First-principles data

| Crystal | Case | Functional | Remark | Result |
|---|---|---|---|---|
| alpha-quartz SiO2 | H interstitial (H_i), charge 0, spin 1/2, about C2 symmetry, nucleus: Si with 4 O at 1.61 to 1.62 Å, 2.47 Å from the atom with the most spin, mean of 2 alike | HSE06 | this charge is never the stable one; the isotropic part lacks core polarization | isotropic HFCC of ²⁹Si 3.85 MHz; A_dip(²⁹Si) (A∥ = A_iso + 2A_dip) -0.60 MHz |
| gas-phase dissociative electron attachment e⁻ + Zn(NHtBu) → Zn + NHtBu⁻ | - | r2SCAN-D4//ωB97X-D3(BJ) | not checked against measurements | E_th (thermochemical, 0 K) 0.23 eV |